Computed values

r2SCAN gives Ca₂RhIrGe₄ in #38 a L* value of 72, an a* (CIELAB colour) of 2, a CIELAB b* (+ yellow, − blue) of 3 and a CIELAB chroma C* of 4.
r2SCAN+rVV10 predicts that Ba₄O₃ in #166 has an interband imaginary permittivity ε″ at 0.5 eV of 25, an interband imaginary permittivity ε″ at 0.75 eV of 14, an interband imaginary permittivity ε″ at 1 eV of 5.2, an interband imaginary permittivity ε″ at 1.25 eV of 2.5, an interband imaginary permittivity ε″ at 1.5 eV of 1.4 and an interband imaginary permittivity ε″ at 2 eV of 1.6.
r2SCAN predicts that Mg(HSO₄)₂ in #14 has a shortest H–O distance of 0.99 Å, a shortest S–O distance of 1.45 Å and a shortest Mg–O distance of 2.05 Å.
r2SCAN gives solongoite Ca₂[B₃O₄(OH)₄]Cl a density-of-states mass of conduction electrons of 0.57 m0, a N_C (300 K) of 1.1e+19 cm⁻³, an energy separation to the next conduction band of 0.50 eV, a m_h* of 10 m0, a valence band DOS mass of 7.3 m0 and an effective density of states in the valence band at 300 K of 5e+20 cm⁻³.
r2SCAN predicts that MnAg3Zn12 in P4/mmm has a shortest Mn–Zn distance of 2.68 Å, a closest Zn–Zn contact distance of 2.68 Å and a shortest Ag–Zn distance of 2.74 Å.
r2SCAN predicts that Ba₃SrAg in #8 has a total magnetic moment per atom of 0.1 μB/atom.
r2SCAN gives CaMg5Rh2 in Immm a Ca 3d PDOS at E_F (states/eV/Ca atom) of 0.38 and a Rh 4d PDOS at E_F (states/eV/Rh atom) of 0.36.
r2SCAN+rVV10 gives Pb₂GeSbS₅ in #36 a shortest Ge–S distance of 2.25 Å, a shortest Sb–S distance of 2.46 Å and a shortest Pb–S distance of 2.86 Å.
HSE06 predicts that Y₂GeI₂ in #166 has a calculated E_g of 0.6 eV.
r2SCAN+rVV10 gives CsTl2Br4 in Cmcm a Tl 6s PDOS at E_F (states/eV/Tl atom) of 0.65, a Tl 6p PDOS at E_F (states/eV/Tl atom) of 0.040 and a Br 4p PDOS at E_F (states/eV/Br atom) of 0.53.
r2SCAN predicts that YMnSi₂ in #62 has a total magnetic moment per atom of 0.0 μB/atom.
r2SCAN gives cubic LaCuO₃ a shear modulus G of 110 GPa, a Young's modulus of elasticity of 277 GPa, a Poisson coefficient of 0.26, a ρ_calc of 7.34 g/cc, a hydrostatic bulk modulus of 194 GPa and a Ranganathan–Ostoja-Starzewski anisotropy index of 0.11.